Calculated properties

Within HSE06 on r²SCAN geometries, an In atom (neighbours O at 2.10, 2.13, 2.19, 2.22, 2.26 and 2.27 Å; nearest metal Zn at 3.06 Å; 4.82 Å from the defect) at an O vacancy (charge +1; the missing O was bonded to 3 In and 1 Ga; nearest metals Ga at 1.8 Å, In at 2.3 Å, In at 2.5 Å, In at 2.7 Å and Ga at 3.3 Å) in a-InGaZnO4 (low density, 5.53 g/cc) (remark: not checked against measurements; a learned potential made the glass; this method's Ga and In couplings were 30 to 70% too small in two measured radicals; the isotropic part lacks core polarization; this form is never the stable one in HSE06) is found to have an isotropic hyperfine constant A_iso of ¹¹⁵In of 92.0 MHz, a smallest-magnitude principal value of the ¹¹⁵In hyperfine tensor of 88.0 MHz, a ¹¹⁵In A-tensor principal value (middle by absolute value) of 89.0 MHz and a ¹¹⁵In hyperfine coupling tensor principal component (largest in magnitude) of 99.0 MHz.